Calculated properties

1. single carbon atom on a pristine suspended single-layer 1H-WSe<sub>2</sub> membrane: HSE06-D3(BJ) on r²SCAN+rVV10 geometries (remark: barely checked against measurements; a lower state that displaces an atom of the sheet isn't counted) E<sub>ads</sub> at the preferred site (vs. isolated atom, > 0 if bound) 4.12 eV
2. C_O + H near the interface of amorphous Al<sub>2</sub>O<sub>3</sub> on amorphous InGaZnO<sub>4</sub>, 6.3 Å deep in a-InGaZnO<sub>4</sub>, measured from interface 2: HISS (remark: one site in one model; a metastable level in HSE06; the passivant doesn't stay bonded at the defect; includes a wider rearrangement of the stack; the same calculation in HSE06 missed its lab check) thermodynamic charge-state transition energy (+4/+3) measured from the valence band top of amorphous InGaZnO<sub>4</sub> 2.24 eV